Simulation summary

At the r²SCAN with HSE06 band edges level, Mg on Y's site in Y3CuGeSe7 [P63] (remark: further charges may be stable) shows a transition level above valence band (0/-1) of 0.43 eV and a transition level below conduction band (0/-1) of 1.63 eV.

According to r2SCAN meta-GGA, tetragonal Mg₄ScY₅ (101) [P4/mmm] (outermost layer 0.5 Mg (out of YMg), subsurface YMg₀.₅ (out of YMg), YMg and YSc) has a surface energy of 1.1 J/m2.

At the r2SCAN meta-GGA level, a dilute solid solution of silicon in rhombohedral Ag₄Sb₂Sr [R-3m] (remark: it replaces Sb; with a chemical potential of 0.0 eV for the replaced atom) shows a heat of solution from its element of 0.91 eV.

According to r2SCAN meta-GGA, a neutral Sc vacancy in Sc7Si2Te2 [Imm2] (site 2a at 0 0 0, Sc-rich) has a formation energy of 1.4 eV.